compound, space group, case, functional, strain perpendicular to the (11-20) plane [%]
ordered Ge0.25Si0.75, P-6m2, (11-20) plane strained biaxially by +0.75%, DFT-PBEsol, -0.347
SiGe, P63mc, -4.5% biaxial strain in the (11-20) plane, DFT-PBEsol, 3.515
HfMoN2, P-6m2, +1% biaxial strain in the (11-20) plane, DFT-PBEsol, -0.882
Mn6SnBi, P-6m2, (11-20) plane strained biaxially by -2%, DFT-PBE, 1.753
CdZn3S2Se2, R3m, -1.2% biaxial strain in the (11-20) plane, DFT-r2SCAN, 1.034
high quartz (silicon dioxide), -, (11-20) plane strained biaxially by -2%, DFT-r2SCAN, 2.097
TiMo3N4, P-6m2, +3% biaxial strain in the (11-20) plane, DFT-r2SCAN, -1.608
B2CS, R3m, (11-20) plane strained biaxially by -2.4%, DFT-PBEsol, 0.745
CdZn5S5Se, P3m1, (11-20) plane strained biaxially by +1%, DFT-PBE, -0.800
wurtzite InAs, P63mc, -1.2% biaxial strain in the (11-20) plane, DFT (LDA), 1.030
Ni2In3, P-3m1, +1.5% biaxial strain in the (11-20) plane, DFT-PBEsol, -1.319
beta-sodium disulfide, -, (11-20) plane strained biaxially by +1.5%, DFT-PBEsol, -0.937
Y2ZnO4, R3m, (11-20) plane strained biaxially by -3%, DFT-PBE, 3.246
chromium(III) telluride, R-3, (11-20) plane strained biaxially by -0.5%, DFT-PBEsol, 0.355
Hf2TiCN2, P3m1, (11-20) plane strained biaxially by +0.5%, DFT-PBE, -0.288
HfWC2, R-3m, (11-20) plane strained biaxially by +1.2%, DFT-r2SCAN, -0.685